First-principles data

According to RPBE, a (123)-oriented surface of Pd₈CuSb₂ (space group Immm) has an adsorption energy of H by RPBE of -0.30 eV, an adsorption energy of S by RPBE of -1.09 eV and an adsorption energy of H less that of S by RPBE of 0.79 eV.
At the RPBE level, the (0001) surface of Sc8Zr28AuC32SCl6 (space group P3m1) (slab: large) shows an adsorption energy of H by RPBE of -0.32 eV.
According to RPBE, a (001)-oriented surface of Sr₃Ni₄ (space group C2/m) has an adsorption energy of H by RPBE of -0.64 eV, an adsorption energy of CO by RPBE of -0.87 eV and an adsorption energy of H less that of CO by RPBE of 0.22 eV.
According to RPBE, a (0001)-oriented surface of Pd₂WTe₆ (space group P3̄1m) (slab: large) has an adsorption energy of H by RPBE of 0.22 eV, an adsorption energy of OOH by RPBE of 4.31 eV and an adsorption energy of H less that of OOH by RPBE of -4.09 eV.
According to RPBE, the (0001) surface of LiIr2Sn2Ge2 (space group R-3m) has an adsorption energy of H by RPBE of 0.07 eV, an adsorption energy of COOH by RPBE of 0.13 eV and an adsorption energy of H less that of COOH by RPBE of -0.06 eV.
At the RPBE level, a (112)-oriented surface of VMnCoIr₅ (space group P4/mmm) shows an adsorption energy of H by RPBE of -0.46 eV, an adsorption energy of OH by RPBE of -0.30 eV and an adsorption energy of H less that of OH by RPBE of -0.16 eV.
At the RPBE level, a (001)-oriented surface of Rh₃GaAs₂ (space group P2₁/m) shows an adsorption energy of H by RPBE of -0.27 eV, an adsorption energy of S by RPBE of -0.52 eV and an adsorption energy of H less that of S by RPBE of 0.26 eV.
At the RPBE level, a (010)-oriented surface of Ru₇IrO₁₆ (space group Immm) shows an adsorption energy of H by RPBE of -0.98 eV.
According to RPBE, a (101̄1)-oriented surface of Mo₃OS₃ (space group R3̄) has an adsorption energy of H by RPBE of -0.38 eV, an adsorption energy of OH by RPBE of 0.07 eV and an adsorption energy of H less that of OH by RPBE of -0.44 eV.
At the RPBE level, a (001)-oriented surface of MgIr₃Ge₂ (space group Pnma) shows an adsorption energy of H by RPBE of -0.63 eV, an adsorption energy of OH by RPBE of -0.18 eV and an adsorption energy of H less that of OH by RPBE of -0.44 eV.
At the RPBE level, the (10-10) surface of K5PS (space group P63/mmc) (remark: relaxed again to a volume 12% larger than its try's) shows an adsorption energy of H by RPBE of -0.25 eV.
At the RPBE level, the (110) surface of Ni2Cu2Zn3Sn (space group I-42d) shows an adsorption energy of H by RPBE of -0.15 eV.
At the RPBE level, Ir2Si3Te3 (space group R-3) (remark: −0.11 eV on another face) shows an adsorption energy of H by RPBE of -0.46 eV.
At the RPBE level, a (130)-oriented surface of Ti₃CuO (space group Cmcm) shows an adsorption energy of H by RPBE of -0.85 eV.
According to RPBE, a (001)-oriented surface of Ni₄Ga₄Sn (space group P4/nmm) (slab: large) has an adsorption energy of H by RPBE of -0.02 eV.
At the RPBE level, a (0001)-oriented surface of Mg₂Ti₃Pd₁₇Au₆ (space group R3̄m) (slab: large) shows an adsorption energy of H by RPBE of 0.17 eV, an adsorption energy of OH by RPBE of 1.47 eV and an adsorption energy of H less that of OH by RPBE of -1.30 eV.
At the RPBE level, a (0001)-oriented surface of Ru₃Pt (space group R3̄m) (slab: large) shows an adsorption energy of H by RPBE of -0.02 eV.
At the RPBE level, a (111)-oriented surface of ThPd₆Sn (space group Fm3̄m) shows an adsorption energy of H by RPBE of -0.35 eV.
According to RPBE, a (001)-oriented surface of RhPdAuIn₂ (space group P2/m) has an adsorption energy of H by RPBE of 0.16 eV.
According to RPBE, the (131) surface of Pd5Sn (space group Cmmm) (slab: large) has an adsorption energy of H by RPBE of -0.38 eV, an adsorption energy of S by RPBE of -1.10 eV and an adsorption energy of H less that of S by RPBE of 0.72 eV.
At the RPBE level, the (001) surface of Mn2RuAg (space group P4/nmm) shows an adsorption energy of H by RPBE of 0.41 eV, an adsorption energy of N by RPBE of 2.85 eV and an adsorption energy of H less that of N by RPBE of -2.44 eV.
At the RPBE level, the (10-2) surface of Co2GaGe (space group P21) shows an adsorption energy of H by RPBE of -0.41 eV.
At the RPBE level, the (101) surface of Mn2Fe6GeAs7 (space group Pm) shows an adsorption energy of H by RPBE of -0.13 eV, an adsorption energy of S by RPBE of -0.86 eV and an adsorption energy of H less that of S by RPBE of 0.73 eV.
At the RPBE level, a (311)-oriented surface of NbAl₂ (space group Cmmm) (slab: large) shows an adsorption energy of H by RPBE of -0.55 eV.
At the RPBE level, the (001) surface of W4ReAlSi4 (space group P4/nmm) (slab: large) shows an adsorption energy of H by RPBE of -0.34 eV.
At the RPBE level, a (010)-oriented surface of Ni₈PdPt₃Ir₄O₃₂ (space group Pmm2) (slab: large) shows an adsorption energy of H by RPBE of -1.87 eV.
At the RPBE level, a (010)-oriented surface of TaGaSi (space group Cmcm) shows an adsorption energy of H by RPBE of -0.03 eV.
At the RPBE level, a (111)-oriented surface of LaPb₆Bi (space group Fm3̄m) (slab: large) shows an adsorption energy of H by RPBE of 0.42 eV, an adsorption energy of CO by RPBE of -0.49 eV and an adsorption energy of H less that of CO by RPBE of 0.91 eV.
According to RPBE, a (001)-oriented surface of Rh₂SnTe (space group Pmn2₁) has an adsorption energy of H by RPBE of -0.16 eV.
At the RPBE level, the (211) surface of Ag5PbF8 (space group I-4) (remark: relaxed again into space group I-4m2, with a volume 28% larger than its try's) shows an adsorption energy of H by RPBE of -1.38 eV, an adsorption energy of OOH by RPBE of 4.10 eV and an adsorption energy of H less that of OOH by RPBE of -5.48 eV.
At the RPBE level, a (010)-oriented surface of Ti₂NbPt₆ (space group Immm) (slab: large) shows an adsorption energy of H by RPBE of -0.34 eV.
According to RPBE, a (101̄)-oriented surface of Mg₂Zn₅O₇ (space group P2₁) has an adsorption energy of H by RPBE of 0.35 eV.